crystal	symmetry	system	functional	remark	result
B20 PtAl	P213	V substituting for Pt, 1 in 16	DFT-PBEsol	-	density of states within about 0.4 eV of the Fermi level 0.256 states/eV per atom; spin polarisation near the Fermi level 17.24 %; net spin moment of the cell 3.067 μB; largest spin moment on one atom 2.111 μB
SrPd2Bi	R-3m	-	HISS	doubtful	density of states within about 0.4 eV of the Fermi level 0.343 states/eV per atom
Zr4O	R-3	neutral native O interstitial (O_i), supercell size: 30 atoms	r2SCAN+SOC	-	density of states within about 0.4 eV of the Fermi level 0.558 states/eV per atom
NbMoS3Se	Cm	-	HSE06+D3(BJ)	-	density of states within about 0.4 eV of the Fermi level 0.196 states/eV per atom; spin polarisation near the Fermi level 6.53 %; largest spin moment on one atom 0.450 μB
BaPtIrGe2	I-4m2	neutral Pt-on-Ir antisite defect (Pt_Ir), supercell size: 25 atoms	DFT-r2SCAN	-	density of states within about 0.4 eV of the Fermi level 0.447 states/eV per atom
HfTa2MoC4	I-4m2	neutral vacancy on the Hf sublattice (V_Hf), supercell size: 32 atoms	DFT-r2SCAN	-	density of states within about 0.4 eV of the Fermi level 0.239 states/eV per atom
La4Pt3Ni	Pmm2	Ni-site Au (Au_Ni), 1 of 4 replaced	HSE12s	doubtful: the average over energy may be far from the value at the Fermi level itself, and can even change the other way	density of states within about 0.4 eV of the Fermi level 0.661 states/eV per atom
Mn3Co2Pt3Ni4	P4mm	-	DFT-PBEsol	-	density of states within about 0.4 eV of the Fermi level 1.267 states/eV per atom; spin polarisation near the Fermi level 18.60 %; shear modulus (Hill average) 104.7 GPa; Young's modulus (Hill average) 267.6 GPa; elastic constant C11 305.5 GPa; elastic constant C12 154.3 GPa
TaW2MoSe8	P-6m2	neutral vacancy on the Se sublattice (V_Se) (site 1 of 4), supercell size: 36 atoms	DFT-r2SCAN	-	density of states within about 0.4 eV of the Fermi level 0.250 states/eV per atom
Nb2MoSe4Te2	P3m1	-	optB88-vdW	-	density of states within about 0.4 eV of the Fermi level 0.695 states/eV per atom
CaCoO	P4_2/mmc	-	DFT-r2SCAN	-	density of states within about 0.4 eV of the Fermi level 0.433 states/eV per atom; spin polarisation near the Fermi level -90.84 %; largest spin moment on one atom 1.345 μB
δ′-NbN	P63/mmc	-	DFT-PBEsol	-	density of states within about 0.4 eV of the Fermi level 0.213 states/eV per atom